First-principles data

When the reaction Ru(acac)2(CO)2 → C12H13O6Ru* + H* (by C-H scission; Ru(acac)2(CO)2 = bis(acetylacetonato)dicarbonylruthenium) on bare Cu(111) (1.48 nm² cell) is calculated with RPBE//r2SCAN+rVV10 (remark: r2SCAN+rVV10 missed its lab check on barriers; the adsorbed molecule has a nearly broken bond), the activation energy from the adsorbed state is 1.77 eV.
When bis(ethylcyclopentadienyl)ruthenium adsorbed on a full inhibitor layer of aniline (bound by aniline + OH* → C6H6N* + H2O; 4.3 per nm²) on amorphous InGaZnO4 with 6.9 OH per nm² (1.16 nm² cell) is calculated with transition-state theory on rev-vdW-DF2//r2SCAN+rVV10 (remark: not checked against measurements; one patch of a glass that a learned potential made; the slab has a lower form; with estimated vibrations), the Arrhenius desorption activation energy of the intact molecule at 250 °C is 0.55 eV, the log10 of the rate constant for non-dissociative desorption in s⁻¹ at 150 °C is 11.6 and the log10 of the rate constant for non-dissociative desorption in s⁻¹ at 250 °C is 12.9.
We ran optB88-vdW//r2SCAN+rVV10 on the reaction MoCl5 → MoCl4* + Cl* at a full inhibitor layer of butanethiol (bound by BuSH → C4H9S* + ½ H2; 5.3 per nm²), less one molecule per cell, on 0.50 ML O/W(110) in the (2×1) phase (3-fold hollow sites) (1.70 nm² of surface per supercell) (remark: not checked against measurements; an unconfirmed saddle; the adsorbed precursor is ionized, so this holds only at about one per cell; the reference layer relaxed to a lower form) and found that its activation energy from the adsorbed state is 0.78 eV.
When trichloro(cyclopentadienyl)hafnium adsorbed on a full inhibitor layer of aniline (bound by aniline + OH* → C6H6N* + H2O; 4.2 per nm²) on amorphous HfO2 film surface with an areal OH density of 6.7/nm² (1.19 nm² of surface per supercell) is calculated with transition-state theory on rev-vdW-DF2//r2SCAN+rVV10 (remark: not checked against measurements; one patch of a glass that a learned potential made; with estimated vibrations), the log10 of the rate constant for non-dissociative desorption in s⁻¹ at 150 °C is 12.7.
When tricarbonyl(trimethylenemethane)ruthenium adsorbed on a full inhibitor layer of (3-aminopropyl)triethoxysilane (bound by APTES → SiC9H22NO3* + ½ H2; 1.3 per nm²), less one molecule per cell, on Ru (0001), bare (10 Pa gas pressure, 1.57 nm² cell) is calculated with transition-state theory on optB88-vdW//r2SCAN+rVV10 (remark: not checked against measurements; with estimated vibrations), the lg θeq for molecular adsorption at 250 °C, with no reactions considered is -5.3.
When the reaction MoOCl4 → MoOCl4* (with its Mo=O added across a bond of the surface's Si, which opens) on α-cristobalite SiO2(101) with 4.9 OCH3 per nm² (1.63 nm² cell) is calculated with r2SCAN+rVV10, the final-state (FS) bond length of the new Mo–O bond is 1.84 Å and the final-state (FS) bond length of the new O–Si bond is 1.64 Å.
We ran transition-state theory on optB88-vdW//r2SCAN+rVV10 on the reaction C7H5O2* → C7H5O* + O* at a full inhibitor layer of benzoic acid (bound by PhCOOH → C7H5O2* + ½ H2; 5.6 per nm²) on TiN (100), bare (1.78 nm² of surface per supercell) (remark: r2SCAN+rVV10 missed its lab check on layers' densities and losses; faster ways of decomposing weren't searched; the product can fall back, so it assumes a further step that takes 1 s; the products may lie far above their lowest places; with estimated vibrations) and found that its base-10 logarithm of the per-site net rate in s⁻¹ at 150 °C, assuming no competing reactions is -26.5, its base-10 logarithm of the per-site net rate in s⁻¹ at 250 °C, assuming no competing reactions is -21.5, its base-10 logarithm of the per-site net rate in s⁻¹ at 350 °C, assuming no competing reactions is -18.1 and its base-10 logarithm of the per-site net rate in s⁻¹ at 450 °C, assuming no competing reactions is -15.6.
We ran transition-state theory on r2SCAN+rVV10 on the reaction Ru(tmm)(CO)3 → Ru(tmm)(CO)2* + CO* (Ru(tmm)(CO)3 = tricarbonyl(trimethylenemethane)ruthenium) at a full inhibitor layer of butylphosphonic acid (bound by BuPO3H2 → PC4H10O3* + ½ H2; 4.8 per nm²), less one molecule per cell, on Pt (111), bare (10 Pa gas pressure, 1.67 nm² cell) (remark: not checked against measurements; from a constrained structure, not a true saddle; the reference layer relaxed to a lower form; the top may be a constrained point on the way into the layer; with estimated vibrations) and found that its base-10 logarithm of the per-site net rate in s⁻¹ at 150 °C, assuming no competing reactions is -13.3, its base-10 logarithm of the per-site net rate in s⁻¹ at 250 °C, assuming no competing reactions is -11.0 and its base-10 logarithm of the per-site net rate in s⁻¹ at 350 °C, assuming no competing reactions is -9.5.
We ran transition-state theory on ωB97M-V//r2SCAN+rVV10 on tricarbonyl(trimethylenemethane)ruthenium adsorbed on a full inhibitor layer of butanethiol (bound by BuSH + OH* → C4H9S* + H2O; 5.8 per nm²), less one molecule per cell, on hydroxylated hexagonal La2O3(0001) (10.0 OH/nm²) (1.20 nm² of surface per supercell) (remark: not checked against measurements; the slab has a lower form; the surface has many forms, and lower ones may exist; with estimated vibrations) and found that its Arrhenius desorption activation energy of the intact molecule at 250 °C is 0.58 eV, its log10 of the rate constant for non-dissociative desorption in s⁻¹ at 150 °C is 10.7, its log10 of the rate constant for non-dissociative desorption in s⁻¹ at 250 °C is 12.0 and its log10 of the rate constant for non-dissociative desorption in s⁻¹ at 350 °C is 12.9.
When H2 adsorbed on amorphous MoO3 with 4.1 OH per nm² (a model of molybdenum's native oxide), carrying the product of Ru(chd)(CO)3 → Ru(chd)(CO)2* + CO (1.46 nm² of surface per supercell) is calculated with r2SCAN+rVV10 (remark: one patch of a glass that a learned potential made; the precursor's own reaction is doubtful), the closest-contact distance r_min from adsorbate H to surface H is 1.89 Å and the net Bader charge of the adsorbed molecule is 0.02 e.
When the reaction N-H* + HfCp(NMe2)3 → N-Hf(C5H5)(NMe2)2* + HNMe2 (HfCp(NMe2)3 = (cyclopentadienyl)tris(dimethylamido)hafnium) at a full inhibitor layer of octylphosphonic acid (bound by OctPO3H2 + NH2* → PC8H18O3* + NH3; 4.3 per nm²) on amorphous Si3N4, surface groups: 4.3 NH2/nm² + 4.3 NH/nm² (10 Pa gas pressure, 1.16 nm² cell) is calculated with transition-state theory on r2SCAN+rVV10 (remark: not checked against measurements; from a constrained structure, not a true saddle; its edge-sharing tetrahedra may be unusually reactive; one patch of a glass that a learned potential made; other bonds change too; the slab has a lower form; with estimated vibrations), the log10 of the frequency factor for reaction of the adsorbed molecule in s⁻¹ at 250 °C is 11.0 and the lg(k/s⁻¹) for the reaction starting from the adsorbed state, 250 °C is -126.1.
We ran RPBE//r2SCAN+rVV10 on the reaction hexyne → C6H9* + H* (by C-H scission, on the surface's metal atoms; hexyne = 3-hexyne) on pristine cubic TaN(100), distorted (1.54 nm² of surface per supercell) (remark: r2SCAN+rVV10 missed its lab check on barriers; a structure isn't fully relaxed; its electronic state is in doubt; the ideal slab's distortion is peculiar to this cell) and found that its activation energy from the adsorbed state is 1.45 eV and its ΔETS (vs. separated reactants) is 0.52 eV.
When the reaction HfCl4 → HfCl3* + Cl* at a full inhibitor layer of aniline (bound by aniline + OH* → C6H6N* + H2O; 4.9 per nm²), less one molecule per cell, on hydroxylated wurtzite ZnO(0001), with 5.6 bridging OH per nm² (1.44 nm² cell) is calculated with rev-vdW-DF2//r2SCAN+rVV10 (remark: not checked against measurements; a product has no bond to the surface, and might desorb; a surface atom is drawn up, over an unknown barrier; other bonds change too; the polar slab has an unscreened field), the ΔE, separated reactants → adsorbed products is -1.36 eV.
When the reaction HfCp(NMe2)3 → Hf(C5H5)(NMe2)2* + NMe2* (HfCp(NMe2)3 = (cyclopentadienyl)tris(dimethylamido)hafnium) on NiAl (110), bare (10 Pa gas pressure, 0.92 nm² cell) is calculated with transition-state theory on r2SCAN+rVV10 (remark: this method missed its lab check on sticking probabilities; crowded by its periodic images; the saddle may be that of another motion), the log10 of the frequency factor for reaction of the adsorbed molecule in s⁻¹ at 250 °C is 13.4 and the lg(k/s⁻¹) for the reaction starting from the adsorbed state, 250 °C is 8.2.
We ran r2SCAN+rVV10 on the reaction HfCp(OMe)3 → C8H13HfO3* + H* (by C-H scission; HfCp(OMe)3 = (cyclopentadienyl)trimethoxohafnium) on bare C54-TiSi2(001) (1.57 nm² cell) (remark: other bonds change too; the slab has a lower form) and found that its C–H separation at the saddle point for the bond that breaks is 1.55 Å, its minimum possible magnitude of the transition state's imaginary frequency is 1128 cm-1 and its zero-point correction to the activation energy measured from the separated reactants is -0.11 eV.